Within HSE06 hybrid DFT, lanthanum replacing strontium in Sr₂ScGaS₅ (Cmc2₁, orthorhombic) (Wyckoff site 4a, x = 0, y = 0.13, z = 0.36) (remark: further charges may be stable) is found to have a charge-state transition level (0/+) referenced to the VBM of 2.88 eV and a charge-state transition level (0/+) under the CBM of 0.05 eV.